| compound | space group | theory | volume [Å³/atom] |
|---|---|---|---|
| In5P4As | I-4m2 | MACE-MPA-0+D3(BJ) (machine-learned potential) | 26.5 |